Calculations on DySH (space group P-6m2) with MACE-MPA-0 (machine-learned potential) yield a bulk modulus of 105 GPa. With PET-OMat-S (machine-learned potential), we obtain for LaGa6Al (space group P4/mmm) a bulk modulus of 60 GPa. With SevenNet-l3i5 (machine-learned potential), we obtain for Au2Cu3 (space group R-3m) a bulk modulus of 137 GPa. Calculations on Na2TaVS4 (space group P-6) with MACE-MPA-0 (machine-learned potential) yield a bulk modulus of 61 GPa. With MACE-MPA-0 (machine-learned potential), we obtain for CaFeCoSiGe (space group P4mm) a bulk modulus of 99 GPa. With MACE-MPA-0 (machine-learned potential), we obtain for Pt2SiSn (space group Fdd2) (remark: doubtful: it relaxed to a cell whose proportions differ from the given one's by over 8%) a bulk modulus of 134 GPa. Calculations on Mg2Cd2SSe3 (space group P3m1) with MACE-MPA-0 (machine-learned potential) yield a bulk modulus of 44 GPa. Calculations on SnCdTeSe (space group P4/mmm) with PET-OMat-S (machine-learned potential) yield a bulk modulus of 44 GPa.